First-principles data

Formula  Symmetry  System  Theory  Remark  Activation energy of diffusion at a fixed vacancy concentration [eV]
nickel monoaluminide  No. 221  vacancy-mediated Au diffusion, substituting for Al, as a complex with a vacant Al site  RPBE on r2SCAN geometries  the same calculation in r2SCAN missed its lab check  1.91
ruthenium monoaluminide  No. 221  vacancy-mediated W diffusion, substituting for Al, as a complex with a vacant Al site  optB86b-vdW on r2SCAN geometries  the same calculation in r2SCAN missed its lab check; the vacancy wasn't relaxed in its final electronic state  4.37
HfN  Fm-3m  Si migration by the vacancy mechanism, on Hf's site, paired with a vacancy of Hf  RPBE on r2SCAN geometries  the same calculation in r2SCAN missed its lab check  3.51
Al3Sc  Pm-3m  Cr migration by the vacancy mechanism, on Al's site, paired with a vacancy of Al  optB86b-vdW on r2SCAN geometries  the same calculation in r2SCAN missed its lab check  1.28